Calculated properties

DFT-r2SCAN run on Hf₅Si₄ (P4₁2₁2) finished: electrons per atom (filled shells, Hf 5d) = 3.2, band centre from the Fermi level (filled shells, Hf 5d) = -2.27 eV, electrons per atom (filled shells, Si 3p) = 2.9, band centre from the Fermi level (filled shells, Si 3p) = -3.28 eV
r2SCAN+U run on Sr₂PbPuO₆ (P2₁/c) finished: volume = 16.0 Å³/atom
DFT-r2SCAN run on Hf₄CS₅ (C2/m) finished: shear modulus = 63.2 GPa, Young's modulus = 153 GPa, Poisson ratio = 0.21, density = 7.83 g/cm³, hydrostatic bulk modulus = 85.8 GPa, universal anisotropy index = 0.37
DFT-r2SCAN run on Cr2Ru3Ir3 (Pm) finished: states at Fermi level with spin-orbit coupling = 0.71 per eV per atom, cohesive energy with spin-orbit coupling = 5.70 eV/atom
DFT-r2SCAN run on BaNiPuS₃ (Cmcm) finished: plasma frequency = 0.83 eV, rms Fermi velocity = 1.15 ×10⁵ m/s, resistivity times mean free path = 104 ×10⁻¹⁶ Ω m², lowest plasma frequency = 0.37 eV, highest plasma frequency = 1.21 eV, resistivity times mean free path along best axis = 49.9 ×10⁻¹⁶ Ω m²
DFT-r2SCAN run on CaMgB₁₂ (P4/mmm) finished: distance to the next valence band = 0.14 eV
DFT-r2SCAN run on HfZrNi₄Ga₂ (P-6m2) finished: reflectance (450 nm) = 46 %, reflectance (550 nm) = 45 %, reflectance (633 nm) = 40 %, reflectance (650 nm) = 41 %
r2SCAN+SOC run on C9H13NO3 (P21) finished: r2SCAN gap with the coupling = 3.81 eV